1. cubic CsPaS₃ (Pm3̄m): r²SCAN+rVV10 nearest neighbours (Pa–S) 2.63 Å, nearest neighbours (Cs–S) 3.72 Å
2. orthorhombic Ca₃RhCu (Pmmn): r2SCAN nearest neighbours (Rh–Cu) 2.45 Å, nearest neighbours (Ca–Rh) 2.89 Å
3. monoclinic AgPt₂Se₄ (P2/m): r2SCAN nearest neighbours (Pt–Se) 2.44 Å, nearest neighbours (Ag–Se) 2.60 Å
4. tetragonal Ni₃Zn (I4/mmm): r2SCAN nearest neighbours (Ni–Ni) 2.48 Å, nearest neighbours (Ni–Zn) 2.48 Å
5. rhombohedral ordered Rb₀.₅Na₀.₅GaBr₄ (R3̄): r²SCAN+rVV10 nearest neighbours (Ga–Br) 2.33 Å, nearest neighbours (Na–Br) 2.95 Å, nearest neighbours (Rb–Br) 3.74 Å
6. C10H9Mo2N3O8 (P-1): r²SCAN+rVV10 nearest neighbours (N–H) 1.03 Å, nearest neighbours (C–H) 1.08 Å, nearest neighbours (C–O) 1.25 Å, nearest neighbours (N–N) 1.33 Å, nearest neighbours (C–N) 1.34 Å, nearest neighbours (Mo–O) 1.70 Å
7. monoclinic Rb₂GaAs₂ (P2₁/c): r²SCAN+rVV10 nearest neighbours (Ga–As) 2.36 Å, nearest neighbours (Rb–As) 3.38 Å
8. tetragonal SrLaSe₂ (P4/mmm): r²SCAN+rVV10 nearest neighbours (La–Se) 3.07 Å, nearest neighbours (Sr–Se) 3.07 Å